When the La–Ta complex (La_Hf–Ta_Hf) in HZO (space group Pc) (an ordered alloy) is calculated with PBE0 (remark: some electrons of La_Hf–Ta_Hf(-3) may be the host's own), the complex binding energy (La_Hf¹⁻ + Ta_Hf²⁻ ⇌ (La_Hf–Ta_Hf)³⁻, positive = bound) is 0.05 eV.